Within RPBE//r²SCAN+rVV10, the reaction O-H* + Mo(cht)(CO)3 → O-Mo(CO)3(cht·H)* (Mo(cht)(CO)3 = tricarbonyl(cycloheptatriene)molybdenum) on O-terminated TiN(111) with 1 ML O on the sites of the next N layer and H on 1/3 of the O atoms (0.93 nm² supercell) (remark: not checked against measurements; a structure isn't fully relaxed) is found to have a ΔE$_{rxn}$ (separated reactants → adsorbed products, surface annealed) of 1.13 eV.

Within HSE06-D3(BJ)//r²SCAN+rVV10, the etch reaction 1/2 Al2O3(s) + 3 HCl(g) + NH3(g) → AlCl3(NH3)(g) + 1.5 H2O(g) of Al$_{2}$O$_{3}$ bulk [R-3c] (remark: only r2SCAN+rVV10 has a lab check's verdict) is found to have an overall reaction energy per atom removed of -0.14 eV.

Within ωB97M-V//ωB97X-D3(BJ), gaseous AsI2 (name: arsenic diiodide) (remark: not checked against measurements; probably a little low, as the bonds to iodine come out too short) is found to have an electron affinity (vertical) of 1.94 eV.

amorphous Mo$_{2}$C (a-Mo$_{2}$C) (NM calculation, pair cutoffs r$_{i}$ + r$_{j}$ + 0.45 Å from covalent radii) was studied in r2SCAN (remark: a learned potential made the glass), where its mean C–C bond distance equals 1.48 Å, its average C-Mo bond length, d_C-Mo equals 2.19 Å and its mean Mo–Mo bond distance equals 2.98 Å.

F-substituted a-HfO$_{2}$ (initially bare, 10.0 O nm⁻² replaced, 2 F for each) (1.20 nm² surface cell) was studied in r²SCAN+rVV10 (remark: a rebuilt layer, which a real surface needn't reach; one patch of a glass that a learned potential made; the slab may be too thin), where its number of broken back bonds per cell equals 1.

Within rev-vdW-DF2, H transfer from N$_{2}$H$_{4}$* to Me-amd* to form HMe-amd* and NH$_{2}$NH* on Ru(10-11) (HMe-amd: N,N'-dimethylacetamidine, Me-amd: N,N'-dimethylacetamidinate) is found to have a r(N···H) of the scissile bond in the transition structure of 1.31 Å, a N–H distance in the transition state, forming bond of 1.30 Å, a ν$_{imag}$ of the transition state (magnitude, slab frozen) of 1170 cm⁻¹, a net atomic Bader charges summed over the adsorbate in the transition state of -0.60 e and a ZPVE correction to the forward barrier height of -0.14 eV.

an interstitial In atom in low-density a-SiO$_{2}$ (total charge +1, sample mean over the set of cells) was studied in PBEsol on r²SCAN geometries (remark: not checked against measurements; the glass is a bond-switching model), where its energy barrier to migrate 10 Å from the most stable site equals 0.34 eV.

Within HSE06, the point defect Zn$_\text{Si}$ in Si$_{2}$N$_{2}$O (disilicon dinitride oxide) [Cmc2$_{1}$] (most favourable atomic arrangement for each defect charge) (remark: the supercell may bias an open shell's anisotropy; not checked against measurements) is found to have a slope of defect formation energy vs. (001) biaxial tensile strain, charge state -1, Fermi level at VBM of -169 meV/% and a first derivative of the defect formation energy with respect to tensile strain, [100] uniaxial stress, q = -1, Fermi level pinned at the top of the valence band of -104 meV/%.

Li$_{4}$Ba$_{3}$Bi$_{4}$ [Immm] (r2SCAN-relaxed structure, a < b < c) was studied in r²SCAN with spin–orbit coupling (remark: without dispersion, so weakly bound layers or chains may lie too far apart), where its ρλ along the a axis at constant λ equals 83.8 ×10⁻¹⁶ Ω m², its ρ₀λ product along b (constant mean free path approximation) equals 62.2 ×10⁻¹⁶ Ω m², its resistivity–mean free path product for transport along c, constant-λ approximation equals 256 ×10⁻¹⁶ Ω m² and its ρλ (constant λ, from direction-averaged σ) equals 94.0 ×10⁻¹⁶ Ω m².

an adsorbed Al atom on the mixed Al–Li termination of L1_2-ordered Al$_{3}$Li(111) (surface reconstructed within the as-cleaved cell, lowest-energy structure found) was studied in r2SCAN (remark: not checked against measurements; its lowest form is Al on Li's site plus Li adatom; this form of the face wouldn't be stable in equilibrium), where its Vineyard pre-exponential factor of the jump rate along [10-1] equals 14 THz and its unstable-mode frequency at the saddle point, [10-1] hop (magnitude) equals 2.6 THz.

Within r2SCAN, a near-interface C dangling bond backed by three Si, SiO$_{2}$ on 4H-SiC(1-100) (0.4 Å deep in the 4H-SiC, measured from interface 1) (remark: one site in one model; shallow levels aren't counted) is found to have a q(E$_{F}$ = E$_{VBM}$), 4H-SiC of 0.00 e and a stable charge state for E$_{F}$ at the 4H-SiC conduction band minimum of -1 e.

Within HSE06, oxygen vacancy near the Si$_{4}$O$_{5}$N$_{2}$/Si(001) interface (0.3 Å into the amorphous Si4O5N2 from interface 1, total charge 0, reaction: Si-Si + H2O → Si-OH + H-Si) (remark: one path at one site in one model; an end point may not be fully relaxed; more than one step, with one saddle converged; the path dips below its start; not checked against measurements) is found to have a forward reaction barrier of 0.53 eV.

Within r²SCAN on r²SCAN+rVV10 geometries, an O atom (bonded to O, and to N of the surface) of intact adsorbed O2 on β-Si$_{3}$N$_{4}$ (0001) surface without adsorbates (at a coverage of 0.67/nm²) (remark: the surface is metastable, as it has a lower form; at best metastable, as a reacted form is lower) is found to have an initial-state Bader charge of O (no core hole) of -0.18 e.

The reaction Mo(PhEt)2 → C16H19Mo* + H* (by C-H scission; Mo(PhEt)2 = bis(ethylbenzene)molybdenum) at a full inhibitor layer of 3-hexyne (bound by hexyne → C6H9* + ½ H2; 3.3 per nm²), less one molecule per cell, on Mo (110), bare (1.54 nm² supercell) was studied in r²SCAN+rVV10 (remark: not checked against measurements; a structure isn't fully relaxed), where its saddle-point energy relative to the isolated reactants equals -0.03 eV, its ΔE$_{TS}$ = E$_{TS}$(with inhibitor) − E$_{TS}$(without inhibitor), best site on each surface equals 3.49 eV and its ΔE$_{rxn}$ (separated reactants → adsorbed products) equals -1.31 eV.

Within HSE06, the F dopant at the O site of amorphous In-Ga-O with cation ratio In:Ga = 1:5 (3-fold O site, pre-defect distances 1.87/1.89 Å to Ga and 2.13 Å to In) (remark: a learned potential made the glass; not checked against measurements; one site in one model) is found to have a (+1/-1) transition level below the conduction band of -0.47 eV.

Within r2SCAN, a Ga atom (bonded to 4 O; 3.64 Å from the defect) at interstitial H (charge +1; as a hydroxyl; nearest metals Zn at 2.5 Å, Zn at 2.5 Å, Zn at 2.5 Å, Zn at 2.9 Å and Ga at 2.9 Å) in a-GaZnO (Ga:Zn = 1:2) (remark: not checked against measurements; a learned potential made the glass; without the cell's charged background, about 0.2 eV higher per unit of positive charge; with the core hole its sign may differ) is found to have an initial-state chemical shift of the Ga 1s binding energy from its mean in the defect-free film of 0.55 eV and an initial-state contribution to the Ga 1s binding energy shift, referenced to the same atom with no defect present of 0.14 eV.

Within scalar-relativistic LDA, an isolated pair of neutral S and Nb atoms (lowest electronic state found, head-on collision, by centre-of-mass energy) (remark: not checked against measurements) is found to have a minimum internuclear distance at a collision energy of 1 eV of 1.595 Å, a minimum internuclear distance at a collision energy of 3 eV of 1.552 Å, a minimum internuclear distance at a collision energy of 10 eV of 1.443 Å, a minimum internuclear distance at a collision energy of 30 eV of 1.268 Å, a minimum internuclear distance at a collision energy of 100 eV of 1.019 Å and a minimum internuclear distance at a collision energy of 300 eV of 0.780 Å.

H interstitial in amorphous In-Ga-Zn-O (In:Ga:Zn = 3:2:1) (realization no. 4 of the 174-atom cell) was studied in DD-PBE0 + transition-state theory with r²SCAN prefactors (remark: a learned potential made the glass; the activation energy is too high, to judge by measurements), where its activation energy for defect diffusion (charge +1, 100–400 °C) equals 1.18 eV and its log10 of the frequency factor D$_{0}$ for diffusion in cm²/s, charge +1, 100–400 °C equals -1.8.

Within r2SCAN, an O atom (bonded to 2 In and 1 Ga; 2.32 Å from the defect) at an O vacancy (charge +2; the missing O was bonded to 1 In, 2 Ga and 1 Zn; nearest metals Zn at 2.0 Å, In at 2.1 Å, Ga at 2.2 Å, Ga at 2.3 Å and In at 3.7 Å) in a-In–Ga–Zn–O with cation ratio In:Ga:Zn = 3:1:2 (remark: not checked against measurements; a learned potential made the glass; includes a lasting rearrangement of the glass; without the cell's charged background, about 0.2 eV higher per unit of positive charge; with the core hole its sign may differ) is found to have an initial-state chemical shift of the O 1s binding energy from its mean in the defect-free film of 0.06 eV and an initial-state contribution to the O 1s binding energy shift, referenced to the same atom with no defect present of 0.39 eV.

the gas-phase ion-pair formation e⁻ + BH(OtBu) → BH⁻ + OtBu⁺ (rearranged) + e⁻ was studied in CCSD(T)//ωB97X-D3(BJ) (remark: not checked against measurements), where its thermochemical threshold E$_{th}$(0 K) equals 10.89 eV.

The point defect Sc$_\text{Au}$ in Au (gold) was studied in PBEsol (remark: this method missed its lab check), where its defect relaxation volume equals 1.7 Å^3, its slope of the defect formation energy versus biaxial strain in the (111) plane (tensile positive) equals -12 meV/% and its dE_f/dε (uniaxial stress ∥ [100], tensile ε > 0) equals -1 meV/%.

Within r²SCAN-D4//ωB97X-D3(BJ), gaseous MnH(CO)3 (name: tricarbonylhydridomanganese) (remark: not checked against measurements; a ground state's spin is unsure) is found to have a vertical ionization potential of 7.99 eV, an adiabatic ionization energy of 8.10 eV, an electron affinity (vertical) of 1.52 eV and an adiabatic electron affinity of 2.00 eV.

Within r²SCAN+rVV10, a surface W atom (bonded to 10 W, and to O and C of the adsorbate; level with the adsorbate-free surface's top heavy atom; one of 3 alike) beside the adsorbed product of the step W(CO)6 → W(CO)5* + CO* on bare W(110) (coverage 0.88 per nm²) (remark: the product may have lower forms) is found to have a W-W bond length (min) of 2.66 Å, a longest W–W bond of 3.32 Å, a surface–adsorbate W–O bond length of 2.11 Å and a surface–adsorbate W–C bond length of 2.22 Å.

tetragonal (P42/nmc) ZrO2 with N on 6.25% of the anion sites and compensating vacancies on 3.12% of the O sites (stress-free, Zr32O58N4 cell) was studied in LDA (remark: not checked against measurements), where its mean optical dielectric constant equals 5.85.